Compound, Case, Functional, Effective coordination of O atoms, Mean O bond length [angstrom]
antipolar orthorhombic (Pbca) Hf0.5Zr0.5O2 with Gd on 12.5% of the cation sites and compensating vacancies on 3.12% of the O sites, "clamped to the polar phase's (001) plane at +2% biaxial strain, in its own lowest orientation, one quasi-random Hf14Zr14Gd4O62 cell", r2SCAN+rVV10, 3.3, 2.156